Q: What does r2SCAN+U give for Nb6V3O11 (No. 1)?
A: The magnetic moment per atom is 0.0 μB per atom.

Q: What does DFT-r2SCAN give for a (0001)-oriented Sc4SbSeBr4 surface (No. 164)?
A: The surface energy σ is 0.0 J/m^2.

Q: What does DFT-r2SCAN give for SrLaTi2O5N (No. 7)?
A: The magnetic moment per atom is 0.0 μB per atom.

Q: What does DFT-r2SCAN give for CaRe4Si2 (No. 58)?
A: The theoretical band gap Eg is 0.0 eV.

Q: What does DFT-r2SCAN give for Mn2Al (No. 139)?
A: The mean atomic volume is 14 Å³/atom.

Task: estimate the r2SCAN+rVV10 result for the (21-32) surface of MoTc (P-3m1).
Answer: surface energy σ 3.3 J/m^2

Q: What does DFT-r2SCAN give for ScAl6N7 (No. 173)?
A: The mean atomic volume is 11 Å³/atom.

Task: estimate the DFT-r2SCAN result for the (210) surface of ZrTi3 (Pmmn).
Answer: surface energy σ 2.1 J/m^2

Q: What does DFT-r2SCAN give for Cs2AlTi2BO8 (No. 122)?
A: The formation energy per atom is -2.9 eV per atom.

Q: What does r2SCAN, with independent particles give for ordered In0.5Ga0.5O (No. 166)?
A: The 248 nm k value of the film is 1.06 and the optical constant n of the film at a wavelength of 248 nm is 1.52.

Task: estimate the DFT-r2SCAN result for a (1-20)-oriented Tl2MgNiAl4F18 surface (No. 2).
Answer: surface energy σ 0.8 J/m^2

Q: What does r2SCAN, for the best-conducting or the mean polarisation give for Ti4FeSb2 (I4/mcm) (remark: above a zero of ε1 at 0.54 eV that is too damped to count)?
A: The lowest plasmon energy (best-conducting or mean polarization) is 17.57 eV.

Q: What does DFT-r2SCAN give for a (11-20)-oriented ordered Sn0.5Ge0.5Se surface (No. 160)?
A: The surface energy σ is 0.3 J/m^2.

Task: estimate the Boltzmann equation in PET-MAD, on a structure that the potential relaxed and DFT didn't result for Cs2Hg2CdGeTe6 (No. 15) (temperature: 300).
Answer: mean frequency-normalised phonon linewidth at 300 K from MLIP-based Boltzmann transport 8.70 %

Task: estimate the DFT-PBEsol result for Y2Cu3Ga5 (No. 99).
Answer: K0 100 GPa

Q: What does DFT-r2SCAN give for Ba4PdSb2 (No. 122)?
A: The magnetic moment per atom is 0.0 μB per atom.

Q: What does DFT-r2SCAN give for MgGa2SiN4 (R-3)?
A: The mean atomic volume is 16 Å³/atom.

Q: What does DFT-r2SCAN give for Sc3BiAs2 (No. 164)?
A: The mass per unit volume is 6.07 g/cm^3, the formation energy ΔEcp relative to the most competing phases is 22 meV atom⁻¹, the cohesive energy of the solid is 4.67 eV per atom and the density of states at the Fermi energy is 0.27 per eV per atom.

Task: estimate the DFT-r2SCAN result for a (001)-oriented Sn4GeSbI surface (No. 22).
Answer: surface energy σ 0.3 J/m^2

Task: estimate the r2SCAN, for the best-conducting or the mean polarisation result for Na2Al2GeSb (No. 99).
Answer: lowest plasmon energy (best-conducting or mean polarization) 1.69 eV

Q: What does an independent-particle absorption spectrum (r2SCAN+rVV10, shifted to HSE06's gap) give for Lu2CdS4 thiospinel (gap: HSE06, wavelength: 400, thickness: 500)?
A: The theoretical absorption onset offset E_onset − Eg is 0.32 eV, the index of refraction n for 400 nm light is 2.68 and the optical birefringence at 400 nm is 0.000.

Task: estimate the Boltzmann equation in r2SCAN+U result for FeAlTiO5 (No. 36).
Answer: κC/(κP + κC) at T = 300 K (r2SCAN+U phonon BTE) 6.44 % and mean fractional linewidth ⟨Γ/ω⟩ at T = 300 K from the r2SCAN+U phonon Boltzmann equation 2.60 %

Task: estimate the DFT-r2SCAN result for a (100)-oriented Lu2FeCo3 surface (No. 212).
Answer: workfunction 3.4 eV

Q: What does Boltzmann equation in PET-MAD, on a structure that the potential relaxed and DFT didn't give for NaAuAl2Se4 (No. 142) (temperature: 300)?
A: The isotropic average of the lattice thermal conductivity κl at 300 K from MLP-based BTE calculations is 0.52 W/(m·K), the phonon thermal conductivity in the direction of highest conductivity at 300 K from Boltzmann transport calculations with an ML potential is 0.54 W/(m·K), the lattice thermal conductivity along the least conductive direction at 300 K (BTE, machine-learned potential) is 0.52 W/(m·K), the ratio of largest to smallest principal lattice thermal conductivity at 300 K from the phonon Boltzmann equation with a machine-learnt potential is 1.05, the direction-averaged LTC in the isotopically pure limit at 300 K (MLP-based phonon BTE) is 0.53 W/(m·K) and the mean frequency-normalised phonon linewidth at 300 K from MLIP-based Boltzmann transport is 4.74 %.

Task: estimate the DFT-r2SCAN result for a (11-23)-oriented YBiAl2O6 surface (No. 146).
Answer: surface energy σ 1.4 J/m^2

Task: estimate the DFT-HSE06 result for w-BAs.
Answer: formation energy per atom -0.1 eV per atom

Q: What does r2SCAN+U give for Tl3CuO2 (No. 92)?
A: The magnetic moment per atom is 0.0 μB per atom.

Q: What does DFT-r2SCAN give for AgMnSe2 (Cm)?
A: The formation energy per atom is -0.5 eV per atom.

Task: estimate the DD-r2SCANH with spin-orbit coupling result for BeB2Se4 (I-4).
Answer: DD-r²SCANH Eg(min. direct) − Eg(fundamental) 0.00 eV

Task: estimate the DFT-r2SCAN result for TaCrGe (No. 189).
Answer: mass per unit volume 11.11 g/cm^3, formation energy ΔEcp relative to the most competing phases 12 meV atom⁻¹, cohesive energy of the solid 5.32 eV per atom and density of states at the Fermi energy 0.59 per eV per atom

Task: estimate the DFT-r2SCAN result for Gd2ZrO5 (No. 63).
Answer: formation energy per atom -3.7 eV per atom

Q: What does DFT-r2SCAN give for CaTeO3 (No. 186)?
A: The magnetic moment per atom is 0.0 μB per atom.